compound	theory	remark	result
Ge/Al0.0625Ga0.9375As on GaAs(110)	HSE06 + SOC	-	VBO (Ge − Al0.0625Ga0.9375As) 0.628 eV; calculated bandgap of Ge 0.711 eV; calculated bandgap of Al0.0625Ga0.9375As 1.377 eV
β-In0.5Ga1.5O3/β-In0.25Ga1.75O3 on β-Al0.25In0.5Ga1.25O3(010)	a dielectric-dependent hybrid + SOC	this method failed a lab check: barrier for holes	VBO (β-In0.5Ga1.5O3 − β-In0.25Ga1.75O3) 0.042 eV
BaSnO3–LaIn0.5Sc0.5O3 heterointerface, coherently strained to (001)-oriented LaIn0.5Sc0.5O3	a dielectric-dependent hybrid + SOC	-	VBO (BaSnO3 − LaIn0.5Sc0.5O3) -0.591 eV; calculated bandgap of BaSnO3 3.239 eV; calculated bandgap of LaIn0.5Sc0.5O3 6.361 eV
LaScO3–Ca0.5Ba0.5SnO3 heterointerface, coherently strained to (001)-oriented LaScO3	a dielectric-dependent hybrid + SOC	-	VBO (LaScO3 − Ca0.5Ba0.5SnO3) 0.677 eV; calculated bandgap of LaScO3 6.168 eV; calculated bandgap of Ca0.5Ba0.5SnO3 3.963 eV